First-principles data

| Crystal | Symmetry | Functional | Result |
|---|---|---|---|
| ZnRh₄Zr₃ | R3̄m | DFT (r2SCAN) | interband imaginary permittivity ε″ at 0.5 eV 51; interband imaginary permittivity ε″ at 0.75 eV 27; interband imaginary permittivity ε″ at 1 eV 18; interband imaginary permittivity ε″ at 1.25 eV 17; interband imaginary permittivity ε″ at 1.5 eV 15; interband imaginary permittivity ε″ at 2 eV 13 |
| TaAl | Cmcm | DFT (r2SCAN) | interband imaginary permittivity ε″ at 3 eV 18; interband imaginary permittivity ε″ at 5 eV 12 |
| ScZrS3 | P21/m | DFT (r2SCAN) | interband imaginary permittivity ε″ at 3 eV 6.9; interband imaginary permittivity ε″ at 5 eV 7.3 |
| Al₂NiZr | Cmcm | DFT (r2SCAN) | interband imaginary permittivity ε″ at 0.5 eV 27; interband imaginary permittivity ε″ at 0.75 eV 26; interband imaginary permittivity ε″ at 1 eV 29; interband imaginary permittivity ε″ at 1.25 eV 32; interband imaginary permittivity ε″ at 1.5 eV 29; interband imaginary permittivity ε″ at 2 eV 21 |
| Zn₂Cu₁₅La₂ | R3̄m | DFT (r2SCAN) | interband imaginary permittivity ε″ at 3 eV 10; interband imaginary permittivity ε″ at 5 eV 5.7 |
| Mn₂VNb | P4/mmm | DFT (r2SCAN) | interband imaginary permittivity ε″ at 3 eV 24; interband imaginary permittivity ε″ at 5 eV 11 |
| TiVP | Pnma | DFT (r2SCAN) | interband imaginary permittivity ε″ at 0.5 eV 74; interband imaginary permittivity ε″ at 0.75 eV 51; interband imaginary permittivity ε″ at 1 eV 37; interband imaginary permittivity ε″ at 1.25 eV 32; interband imaginary permittivity ε″ at 1.5 eV 29; interband imaginary permittivity ε″ at 2 eV 24 |
| Au₄RhSc₅ | P4/mmm | DFT (r2SCAN) | interband imaginary permittivity ε″ at 3 eV 7.0; interband imaginary permittivity ε″ at 5 eV 8.4 |
| Ga₅Ru₆Mo | Immm | DFT (r2SCAN) | interband imaginary permittivity ε″ at 3 eV 22; interband imaginary permittivity ε″ at 5 eV 8.7 |
| NiNbS₂ | P2₁/c | r2SCAN+rVV10 | interband imaginary permittivity ε″ at 0.5 eV 18; interband imaginary permittivity ε″ at 0.75 eV 17; interband imaginary permittivity ε″ at 1 eV 19; interband imaginary permittivity ε″ at 1.25 eV 16; interband imaginary permittivity ε″ at 1.5 eV 17; interband imaginary permittivity ε″ at 2 eV 11 |
| La4ScTe5 | R-3m | r2SCAN+rVV10 | interband imaginary permittivity ε″ at 0.5 eV 15; interband imaginary permittivity ε″ at 0.75 eV 5.6; interband imaginary permittivity ε″ at 1 eV 3.5; interband imaginary permittivity ε″ at 1.25 eV 3.0; interband imaginary permittivity ε″ at 1.5 eV 3.1; interband imaginary permittivity ε″ at 2 eV 3.5 |
| Rh₂LiSi₂ | P4/mbm | DFT (r2SCAN) | interband imaginary permittivity ε″ at 3 eV 11; interband imaginary permittivity ε″ at 5 eV 6.6 |